First-principles data

Within HSE06, Nb$_5$Co in P2/m is found to have an atomic volume of 16.5 Å³ per atom.